{"formula": "AgAl2Se4", "sg": "P-42m", "case": "on the lattice of AgAl2Te4", "xc": "r2SCAN+D4", "computed band gap [eV]": 0.0}